First-principles data

r²SCAN predicts that κ-Al2O3 has a mass per unit volume of 3.77 g/cm³, an energy above the lowest-energy combination of other phases of 25 meV atom⁻¹ and an E_coh of 6.42 eV atom⁻¹. In experiments on it, the density is 3.72 g/cm³ (κ). In experiments on Al2O3 (phase not stated), the cohesive energy is 6.389 eV per atom (atomization enthalpy at 298 K, thermochemical cycle).
r2SCAN+rVV10 predicts that 4H-GaAs has a mass per unit volume of 5.34 g/cm³, an energy above the lowest-energy combination of other phases of 6 meV atom⁻¹ and an E_coh of 3.48 eV atom⁻¹. When GaAs (F-43m) is measured, the cohesive energy is 651 kJ/mol (298 K, from formation enthalpies). When GaAs (zincblende, F-43m) is measured, the density is 5.3 g/cm³ (300 K).
r²SCAN gives KVO3·H2O (Pnma) a mass per unit volume of 2.59 g/cm³, an energy above the lowest-energy combination of other phases of 13 meV atom⁻¹ and an E_coh of 4.66 eV atom⁻¹.
r2SCAN+rVV10 predicts that Nd2YMgO5Cl (P21/c) has a mass per unit volume of 5.88 g/cm³ and an energy above the lowest-energy combination of other phases of 69 meV atom⁻¹.
r2SCAN+rVV10 predicts that AgZnInTe3 (Cm) has a mass per unit volume of 5.87 g/cm³, an energy above the lowest-energy combination of other phases of 14 meV atom⁻¹ and an E_coh of 2.86 eV atom⁻¹.
r²SCAN predicts that Ba2PdAl2Si3S12 (I4/mcm) has a mass per unit volume of 2.81 g/cm³, an energy above the lowest-energy combination of other phases of 46 meV atom⁻¹ and an E_coh of 4.48 eV atom⁻¹.
r²SCAN gives Rb4Nb19O49 (Immm) a mass per unit volume of 4.36 g/cm³, an E_coh of 6.53 eV atom⁻¹ and a D(EF) of 0.077 per eV per atom.
r²SCAN gives Ti2MnFe3Ge2 (P-4m2) a mass per unit volume of 8.05 g/cm³, an energy above the lowest-energy combination of other phases of 171 meV atom⁻¹, an E_coh of 4.53 eV atom⁻¹ and a D(EF) of 0.50 per eV per atom.
r²SCAN predicts that Hf3TaC4 (Pm-3m) has a mass per unit volume of 13.14 g/cm³, an energy above the lowest-energy combination of other phases of 18 meV atom⁻¹ and a D(EF) of 0.17 per eV per atom.
r²SCAN predicts that tetragonal CaTiO3 perovskite has a mass per unit volume of 4.04 g/cm³, an energy above the lowest-energy combination of other phases of 18 meV atom⁻¹ and an E_coh of 6.49 eV atom⁻¹. Experimentally, CaTiO3 (perovskite, Pnma) has a density of 4.01 g/cm³ (from specific gravity).
r²SCAN gives MgBe3Te2Se2 (Pmn21) a mass per unit volume of 4.36 g/cm³ and an E_coh of 3.63 eV atom⁻¹.
r²SCAN predicts that monoclinic ZnSiO3 pyroxene has a mass per unit volume of 4.24 g/cm³ and an E_coh of 5.40 eV atom⁻¹. Experiment gives ZnSiO3 (ilmenite, R-3) a density of 5.253 g/cm³ (X-ray density, powder X-ray diffraction).
r²SCAN gives LuSiO3 (P41212) a mass per unit volume of 6.81 g/cm³, an energy above the lowest-energy combination of other phases of 126 meV atom⁻¹ and an E_coh of 6.74 eV atom⁻¹.
r²SCAN gives Ag4PbMg7Ga4Se16 (P-4) a mass per unit volume of 4.64 g/cm³, an energy above the lowest-energy combination of other phases of 35 meV atom⁻¹ and an E_coh of 3.36 eV atom⁻¹.
r2SCANh predicts that Zn16SiTe15 (I-43m) has a mass per unit volume of 5.54 g/cm³ and an energy above the lowest-energy combination of other phases of 86 meV atom⁻¹.
GGA-PBEsol gives MgIn3As3Te (C2/m) a mass per unit volume of 5.14 g/cm³, an energy above the lowest-energy combination of other phases of 75 meV atom⁻¹ and a D(EF) of 0.13 per eV per atom.
r2SCAN+rVV10 gives Zn16Ge7Te32 (P-42m) (NSP calculation) a mass per unit volume of 5.56 g/cm³ and an E_coh of 2.76 eV atom⁻¹.
r²SCAN gives Ir4Hg2Al3 (I4/mmm) a mass per unit volume of 15.05 g/cm³, an energy above the lowest-energy combination of other phases of 107 meV atom⁻¹, an E_coh of 5.05 eV atom⁻¹ and a D(EF) of 0.22 per eV per atom.
r²SCAN predicts that AgGaSi3H2Cl3 (P-1) has a mass per unit volume of 2.93 g/cm³, an energy above the lowest-energy combination of other phases of 70 meV atom⁻¹ and an E_coh of 3.30 eV atom⁻¹.
r2SCANh predicts that Sr16Ca7TiGeW7O48 (P1) has a mass per unit volume of 5.83 g/cm³.
r²SCAN predicts that Nb10Zn2C7 (Pm) has a mass per unit volume of 7.62 g/cm³, an energy above the lowest-energy combination of other phases of 58 meV atom⁻¹, an E_coh of 6.91 eV atom⁻¹ and a D(EF) of 0.37 per eV per atom.
r2SCAN+rVV10 gives Cs2Cd3S4 (Pnma) a mass per unit volume of 4.66 g/cm³, an energy above the lowest-energy combination of other phases of -39 meV atom⁻¹ and an E_coh of 3.05 eV atom⁻¹.
r²SCAN predicts that Al2WO6 (P-31m) has a mass per unit volume of 6.62 g/cm³, an energy above the lowest-energy combination of other phases of 35 meV atom⁻¹ and an E_coh of 6.41 eV atom⁻¹.
r²SCAN predicts that Ca2Zr5O12 (P-1) has a mass per unit volume of 5.03 g/cm³, an energy above the lowest-energy combination of other phases of 23 meV atom⁻¹ and an E_coh of 7.14 eV atom⁻¹.
r²SCAN predicts that Sr3Ca3CuNi4O15 (P1) has a mass per unit volume of 4.87 g/cm³, an energy above the lowest-energy combination of other phases of 62 meV atom⁻¹ and an E_coh of 4.95 eV atom⁻¹.
r²SCAN gives K3HgInTeS3 (P21/c) a mass per unit volume of 3.87 g/cm³, an energy above the lowest-energy combination of other phases of 17 meV atom⁻¹ and an E_coh of 2.87 eV atom⁻¹.
r²SCAN predicts that Hf4Mo4B16H (P3m1) has a mass per unit volume of 9.38 g/cm³, an E_coh of 6.52 eV atom⁻¹ and a D(EF) of 0.311 per eV per atom.
r²SCAN predicts that Ni7Zn6Ge2 (R-3m) has a mass per unit volume of 8.55 g/cm³, an energy above the lowest-energy combination of other phases of 20 meV atom⁻¹, an E_coh of 3.51 eV atom⁻¹ and a D(EF) of 0.41 per eV per atom. In the lab, Ni7Zn6Ge2 (filled Ni2Ti type, Fd-3m) shows a density of 8.35 g/cm³ (X-ray density, X-ray diffraction).
r2SCAN+rVV10 gives LuZnAsO (R-3m) a mass per unit volume of 8.29 g/cm³, an energy above the lowest-energy combination of other phases of 12 meV atom⁻¹ and an E_coh of 5.01 eV atom⁻¹.
r²SCAN predicts that RuAl2 (P6222) has a mass per unit volume of 6.23 g/cm³, an energy above the lowest-energy combination of other phases of 18 meV atom⁻¹ and an E_coh of 5.24 eV atom⁻¹. In experiments on RuAl2 (Fddd), the density is 6.206 g/cm³ (X-ray).
optB86b-vdW predicts that CsLiO (R-3m) has a mass per unit volume of 4.42 g/cm³ and an energy above the lowest-energy combination of other phases of 134 meV atom⁻¹.
r2SCAN+U gives LiCrF6 (R-3) a mass per unit volume of 3.10 g/cm³ and an energy above the lowest-energy combination of other phases of -21 meV atom⁻¹.